Simulation summary

* antifluorite Mg2Sn (space group Fm-3m): r²SCAN+rVV10 formation enthalpy -0.2 eV per atom; vs expt.: formation enthalpy = -0.2783 eV/atom (298 K)
* tetragonal ordered Nb0.25Ta0.75O2 (space group P4/mmm): DFT-PBE formation enthalpy -2.3 eV per atom
* orthorhombic NiCuBC (space group Amm2): DFT-r2SCAN (remark: doubtful: it includes the strain energy of another functional's geometry) formation enthalpy 0.3 eV per atom
* orthorhombic LaFeSn2 (space group Cmcm): DFT-PBE formation enthalpy -0.4 eV per atom
* Ba2Si3Ge (space group P-1): DFT-PBEsol formation enthalpy -0.4 eV per atom
* Ni2InGe (space group Fm-3m): DFT-PBEsol formation enthalpy -0.1 eV per atom
* trigonal SnGe4Si (space group P3m1): DFT-r2SCAN formation enthalpy 0.1 eV per atom
* trigonal ordered MoS1.5Se0.5 (space group P-3m1): PBE+D3(BJ) formation enthalpy -0.9 eV per atom